formula & space group & case & method & remark & result & experiment \\
\hline
Sn$_{2}$NbSe$_{3}$Te$_{3}$ & P3m1, trigonal & on the lattice of Sn2VSe3Te3 & PBE+D3(BJ) & - & average DOS within approximately ±0.2 eV of the Fermi level 0.581 states/eV per atom & - \\
GdNi$_{5}$ intermetallic & P6/mmm, hexagonal & - & LDA+U & - & average DOS within approximately ±0.2 eV of the Fermi level 1.131 states/eV per atom; near-E$_{F}$ spin polarization 15.87 %; maximum site-projected spin moment 6.936 μ_B & - \\
BiSbTe$_{3}$ & Cm, monoclinic & at 3 GPa & PBE+D3(BJ) & doubtful & average DOS within approximately ±0.2 eV of the Fermi level 0.122 states/eV per atom & - \\
cobalt zirconium nickel silicide CoZr$_{3}$Ni$_{2}$Si$_{3}$ & P3m1, trigonal & -3% biaxial strain in the (0001) plane & DFT (PBE) & - & average DOS within approximately ±0.2 eV of the Fermi level 0.503 states/eV per atom; elastic strain energy 16.43 meV per atom; average of the two in-plane principal stresses (tension taken as positive) -5.013 GPa & - \\
2H-gold & - & - & DFT (r2SCAN) & - & average DOS within approximately ±0.2 eV of the Fermi level 0.288 states/eV per atom; mean Fermi speed 13.66 10⁵ m/s & - \\
MnRuGa$_{2}$ intermetallic & P4/mmm, tetragonal & - & MS2 & - & average DOS within approximately ±0.2 eV of the Fermi level 0.438 states/eV per atom; mean Fermi speed 4.365 10⁵ m/s; near-E$_{F}$ spin polarization -24.24 %; maximum site-projected spin moment 2.712 μ_B & - \\
hafnium germanide Hf$_{2}$Ge & I4/mcm, tetragonal & +1.5% biaxial strain in the (100) plane & DFT (PBE) & - & average DOS within approximately ±0.2 eV of the Fermi level 0.411 states/eV per atom; elastic strain energy 7.485 meV per atom; average of the two in-plane principal stresses (tension taken as positive) 3.848 GPa & - \\
NiFe intermetallic & P4/mmm, tetragonal & +6.75% shear strain between [001] and [110] & DFT (r2SCAN) & - & average DOS within approximately ±0.2 eV of the Fermi level 0.953 states/eV per atom; near-E$_{F}$ spin polarization -72.17 %; maximum site-projected spin moment 2.842 μ_B & unstrained Fe0.5Ni0.5 (alloy, Fm-3m): ordered moment 2.54 μB (single crystal, for Fe, 300 K, disordered, neutron scattering) \\